Calculated properties

Task: estimate the DFT (r2SCAN) result for orthorhombic Ca2Al2In in #71 (constrained to the Ca2Zn2In lattice).
Answer: DOS within ~0.2 eV of EF 0.579 states/eV per atom, direction-averaged ωp 4.929 eV and mean ρ0 × λ over crystal directions 14.21 10⁻¹⁶ Ω m²

Q: What does DFT (r2SCAN) give for Na2SiTeO6 in R3 (remark: without LO-TO splitting)?
A: The highest phonon wavenumber at q = 0 (without LO–TO splitting) is 746 cm-1.